DFT results

According to LAK ΔSCF on r2SCAN geometries, an O atom (of a hydroxyl; neighbours Zn at 2.00 Å (which has 5 O), Zn at 2.03 Å (4 O), Zn at 2.04 Å (3 O); H at 0.996 Å; 1.0 Å from the defect) at interstitial H (charge -1; as a hydroxyl; nearest metals Zn at 2.2 Å, Ga at 2.5 Å, Zn at 2.5 Å, Zn at 2.7 Å and Ga at 3.0 Å) in amorphous Ga-Zn-O with Ga:Zn = 1:1 (remark: a learned potential made the glass; metals trap two of the electrons; without the cell's charged background, about 0.2 eV higher per unit of positive charge) has an O 1s core-level binding energy shift relative to the O average in the defect-free film of 0.09 eV.

At the HSE06 level, technetium incorporated on the hafnium sublattice in monoclinic HfO₂ [No. 14] (-1 charge state, S = 1, near-C1 symmetry) shows a N↑ − N↓ summed over all Hf atoms of 0.02 electrons, a N↑ − N↓ summed over all O atoms of 0.28 electrons and a N↑ − N↓ summed over all Tc atoms of 1.70 electrons.

According to rev-vdW-DF2, the band of the Si-O stretch of OH bonded to Hf and Si (one mode per cell) at the reacting site after the step O-H* + HfI4 → O-HfI3* + HI on α-cristobalite SiO2(101) surface with 4.9 single silanol groups per nm² (cell area 1.6 nm²) (remark: such values missed their lab check in r2SCAN+rVV10; the product may have lower forms; less sure, as it couples to atoms that were held) has a harmonic frequency of 788 cm^-1.

According to PBEsol, a 4-atom tantalum nucleus on the clean ZrN(100) surface (lowest-energy structure found, unreacted with the surface) (remark: the same calculation in r2SCAN+rVV10 missed its lab check) has an island binding energy per atom with respect to well-separated adatoms (> 0 if bound) of 1.92 eV, a ΔE for detaching one adatom to infinite separation on the surface of 3.63 eV, a formation energy per metal atom (reference: bulk metal) of 1.73 eV, an energy released per atom on forming the adsorbed cluster from free gas-phase atoms (positive if exothermic) of 7.21 eV and a reaction energy for dissociation into adsorbed fragments of 2 and 2 atoms of 2.94 eV.